- trigonal ordered WVS0.5Te3.5 [#156], +2% biaxial strain in the (0001) plane: rev-vdW-DF2 density of states within about 0.4 eV of the Fermi energy 0.363 states/eV per atom, spin polarisation of the electronic states near the Fermi level -13.06 %, maximum local spin moment 0.895 μ_B, energy difference ΔE with respect to the unstrained lattice 8.222 meV/atom, mean biaxial stress (tension positive) 2.739 GPa
- trigonal CuAu2In2 [#164]: PET-OMat-S (machine-learned potential) (remark: without LO-TO splitting) ω_max(Γ) 155 1/cm
- rhombohedral Ca2AuO2Cl [#166], +1% biaxial strain in the (0001) plane: rSCAN energy difference ΔE with respect to the unstrained lattice 1.338 meV/atom, mean biaxial stress (tension positive) 1.285 GPa
- tetragonal HfTa2Zn3 [#123]: DFT-HSE06 (remark: doubtful: the cell is unstable against strain in DFT) second-order elastic constant C11 92.17 GPa, second-order elastic constant C12 207.5 GPa, second-order elastic constant C13 120.2 GPa, second-order elastic constant C33 217.8 GPa, second-order elastic constant C44 77.74 GPa
- trigonal YScAu2Ge2 [#156]: MS-PBEl ΔH_f -0.92 eV per atom
- rhombohedral InGaCdO4 [#160]: DFT-PBEsol volume per atom 12.8 Å3/atom
- rhombohedral KHgN3O6 [#146]: DFT-r2SCAN second-order elastic constant C13 24.21 GPa, second-order elastic constant C33 30.85 GPa, second-order elastic constant C44 13.24 GPa, VRH Poisson's ratio 0.374, polycrystalline P-wave velocity 3.131 km/s, transverse elastic wave velocity in the polycrystal 1.403 km/s
- orthorhombic CS2 [#64]: rVV10 calculated electronic band gap 2.66 eV
- tetragonal BaMoS4 [#88]: PET-OMat-S (machine-learned potential) volume per atom 29.1 Å3/atom
- MgMnCoPt [P-42m], -1% biaxial strain in the (100) plane: DFT-r2SCAN density of states within about 0.4 eV of the Fermi energy 0.624 states/eV per atom, spin polarisation of the electronic states near the Fermi level -37.57 %, maximum local spin moment 3.727 μ_B, energy difference ΔE with respect to the unstrained lattice 1.074 meV/atom, mean biaxial stress (tension positive) -1.133 GPa
- monoclinic IrCo2Ni8 [#12], -3% uniaxial strain along [010], other dimensions held: DFT-PBEsol density of states within about 0.4 eV of the Fermi energy 1.341 states/eV per atom, spin polarisation of the electronic states near the Fermi level -40.68 %, maximum local spin moment 1.703 μ_B, energy difference ΔE with respect to the unstrained lattice 10.44 meV/atom, applied uniaxial stress (σ > 0 for tension) -10.35 GPa
- Ni6In2SnSb [Pmm2]: DFT-r2SCAN volume per atom 15.4 Å3/atom
- tetragonal Nb7Mo [#123], +0.75% biaxial strain in the (110) plane: DFT-PBEsol volume per atom 17.3 Å3/atom
- tetragonal ordered Mg0.25Cd0.25Hg0.5Te [#119]: MACE-MPA-0 (machine-learned potential) volume per atom 29.5 Å3/atom
- tetragonal AuAg2In2 [#107]: PET-OMat-S (machine-learned potential) second-order elastic constant C11 63.44 GPa, second-order elastic constant C12 71.94 GPa, second-order elastic constant C13 55.27 GPa, second-order elastic constant C33 92.83 GPa, second-order elastic constant C44 22.19 GPa
- Ti4CoNi3 [P-1], P-1 order with 50% unlike pairs: r²SCAN+rVV10 density of states within about 0.4 eV of the Fermi energy 0.724 states/eV per atom, relative energy taking the Cm atomic ordering with 50% unlike-species pairs as zero -2.210 meV/atom